Calculated properties

Mo2NbSe6, neutral vacancy on the Se sublattice (next to 3 Mo) in a sheet, 27 atoms per supercell by BEEF-vdW (remark: doubtful) -> WF 5.59 eV
Ru2Y3Ge4 [C2/m], (010) surface, 4.3 Å thick by hybrid DFT (HSE06) -> WF 3.99 eV
Pt3Ca4 [R-3m], (10-11) surface, 12.4 Å thick by OFR2 -> WF 2.64 eV
Hf2TaSi2, (100) film, about 14 Å thick (on the ordered crystal's own axes), with Nb for the outermost Hf by hybrid DFT (HSE06) -> WF 4.28 eV
NiCu2Zn3 [P-3m1], (10-10) surface, 7.1 Å film by BEEF-vdW -> WF 4.73 eV
GaPdRu2Sc4 [R-3m], (11-20) surface, 6.8 Å thick by DFT (PBEsol) -> WF 3.94 eV
Mg4Pt2Ga3 [C2/m], (110) surface, 8.1 Å film by r2SCAN+D3(BJ)-ATM -> WF 3.74 eV
Bi4AuPd2 [R-3m], (10-11) surface, 7.8 Å thick by mBEEF -> WF 4.34 eV
Pd2Ti, (001)-cut slab, approximately 9 Å thick by hybrid DFT (HSE06) -> WF 4.70 eV
W2Ti [I4/mmm], (101) surface, 11.9 Å thick by DFT (PBEsol) -> WF 4.12 eV
Mn3RhTe8 [R-3m], ultrathin sheet, thickness 1 layer by hybrid DFT (HSE06) -> WF 5.04 eV
Ni2CuIn2 [P3m1], (11-20) surface, 8.4 Å film by DFT (LDA) -> WF 4.64 eV
MgRh2In [Fm-3m], (110) surface, 4.4 Å film by vdW-DF3-opt1 -> WF 4.47 eV
B3N2As [I-4m2], (100) surface, 4.2 Å thick by DFT (PBEsol) (remark: doubtful) -> WF 4.82 eV
Sc2O [I4_1/amd], (101) surface, 11.9 Å thick by vdW-DF-cx -> WF 2.06 eV
Sr2Ni3 [P-3m1], (10-10) surface, 3.5 Å film by WC -> WF 2.37 eV
Ni6SnTeSe [I4mm], (100) surface, 3.7 Å film by HSEsol -> WF 4.61 eV
InAg8 [I4/mmm], (100) surface, 13.0 Å thick by vdW-DF2 -> WF 4.27 eV
Sc4Mg5 [I4/mmm], (100) surface, 9.4 Å thick by DFT (PBEsol) -> WF 3.48 eV
CuWTa2, (110)-cut slab, thickness ≈ 9 Å, Rh substituted for the outermost Cu by DFT (LDA) -> WF 4.73 eV
Ba2Pd6GaAs [R-3m], (11-20) surface, 9.9 Å film by DFT (PBEsol) -> WF 3.96 eV
Al3AgCo2 [P4/mmm], (110) surface, 4.0 Å thick by hybrid DFT (HSE06) (remark: doubtful) -> WF 4.41 eV
PtTa [Pmma], (001) surface, 9.9 Å thick by DFT (PBEsol) -> WF 4.23 eV
Bi2Ag2Sr [P4/nmm], (100) surface, 7.1 Å thick by DFT (LDA) -> WF 4.03 eV